Compound & Symmetry & Functional & Result \\
\hline
cubic Ra2ScTaO6 & Fm-3m & r2SCAN & average net Bader charge per Ra atom 1.61 e; average net Bader charge per Sc atom 2.11 e; average net Bader charge per Ta atom 2.96 e; average net Bader charge per O atom -1.38 e \\
tetragonal TiGeO3 & I4/m & r²SCAN+U+rVV10 & average net Bader charge per Ti atom 2.34 e; average net Bader charge per Ge atom 1.38 e; average net Bader charge per O atom -1.24 e \\
rhombohedral BaNiMo2O8 & R-3 & r²SCAN+U & average net Bader charge per Ba atom 1.68 e; average net Bader charge per Ni atom 1.43 e; average net Bader charge per Mo atom 2.72 e; average net Bader charge per O atom -1.07 e \\
monoclinic Na3Mn2PaTe6 & C2/m & r²SCAN+rVV10 & average net Bader charge per Na atom 0.85 e; average net Bader charge per Mn atom 1.04 e; average net Bader charge per Pa atom 1.94 e; average net Bader charge per Te atom -1.09 e \\